| Crystal | Case | Functional | Remark | Difference of the Hf 4f binding energy from that of gaseous HfF4 (the solid's counted from the Fermi level, and the gas's from the vacuum level) [eV] |
|---|---|---|---|---|
| TiN(001)/m-HfO₂(010)/TiN(001) stack with 7.5 extra O atoms per nm² | Hf atom (bonded to 5 O at 2.03 to 2.27 Å and 1 N at 2.05 Å; bonded to the added N; 3.0 Å into the monoclinic HfO2(010) from the electrode's outer plane) at N on O's site (1.5 Å into the monoclinic HfO2(010) from the electrode's outer plane) in a stack | r²SCAN ΔSCF | atoms' shifts narrowly missed their lab check; one small model of the interface; includes a wider rearrangement of the stack; the oxide's binding energies are probably too high | -9.13 |